Ti2NSb (R3m) by GGA-PBEsol => formation energy -1.16 eV per atom
Hf3TiCN3 (Pmmm) by SCAN+rVV10 (remark: doubtful: it includes the strain energy of another functional's geometry) => formation energy -1.81 eV per atom
In2B3AsBi4 (R3m, no. 160) by r²SCAN => formation energy 0.48 eV per atom
SbTaO4 (Pnc2, no. 30) by MACE-MPA-0 (machine-learned potential) => formation energy -2.32 eV per atom
ZnSnTe2 (R-3m, no. 166) by r²SCAN+rVV10 => formation energy -0.25 eV per atom
Ga2AlP2N (Imm2) by BEEF-vdW => formation energy -0.47 eV per atom
ordered BaMgSe1.5S0.5 (Pmm2, no. 25) by PET-MAD-S 1.6 (machine-learned potential) => formation energy -1.98 eV per atom
MoP (Pnma) by DFT-LDA => formation energy -0.69 eV per atom
InGaAlSb3 (Imm2) by r²SCAN => formation energy -0.23 eV per atom
TiNb2Sb (P42/mmc, no. 131) by MACE-MPA-0 (machine-learned potential) => formation energy -0.33 eV per atom
Sn4SiGe3 (Cm) by GGA-PBEsol => formation energy 0.07 eV per atom
Pb2SnSSe2 (P-3m1, no. 164) by PET-MAD-S 1.6 (machine-learned potential) => formation energy -0.60 eV per atom
Ti2MoAl2 (Amm2, no. 38) by r²SCAN+rVV10 => formation energy -0.27 eV per atom
MgHg2Zn3Te6 (P3m1, no. 156) by r²SCAN => formation energy -0.49 eV per atom
Rh3NiGa2 (Cmmm, no. 65) by r²SCAN => formation energy -0.52 eV per atom
Ca6ZrO8 (Fm-3m) by GGA-PBEsol => formation energy -3.15 eV per atom
Ga3AlNSb2As (Pm, no. 6) by PET-MAD-S 1.6 (machine-learned potential) => formation energy -0.21 eV per atom
Ti3MoWAl (I4/mmm) by r²SCAN => formation energy -0.20 eV per atom
Cd2SiTe4 (I-42m) by r²SCAN+D3(BJ)-ATM => formation energy -0.33 eV per atom
Fe3Pb (P63/mmc, no. 194) by MACE-MPA-0 (machine-learned potential) => formation energy 0.32 eV per atom
Ta5Ti3C4 (Cm, no. 8) by MACE-MPA-0 (machine-learned potential) => formation energy -0.66 eV per atom
FeNiSb (P-62m) by SevenNet-0 (machine-learned potential) (remark: not the ground state) => formation energy 0.10 eV per atom
InGaO3 (R32, no. 155) by DFT-LDA (remark: doubtful: it includes the strain energy of another functional's geometry) => formation energy -2.04 eV per atom
Li4H2O2BrCl (Pm, no. 6) by r²SCAN => formation energy -1.73 eV per atom
Li4NF (R-3m, no. 166) by r²SCAN => formation energy -1.30 eV per atom
RbKPtH2 (R3m, no. 160) by DFT-LDA => formation energy -0.33 eV per atom
MgPd2Cu (P4/mmm) by HSE (remark: doubtful: it includes the strain energy of another functional's geometry) => formation energy -0.62 eV per atom
LaRuP (P63/mmc, no. 194) by r²SCAN => formation energy -1.06 eV per atom
CsRbZnTe (F-43m, no. 216) by r²SCAN+D3(BJ)-ATM => formation energy -0.63 eV per atom
Sr4Sc4InGa3 (I4mm) by GGA-PBEsol => formation energy -0.38 eV per atom
ScTiN (P-6m2, no. 187) by MS1 => formation energy -1.15 eV per atom
NaBiSTe (R3m, no. 160) by vdW-DF3-opt2 (remark: doubtful: it includes the strain energy of another functional's geometry) => formation energy -0.69 eV per atom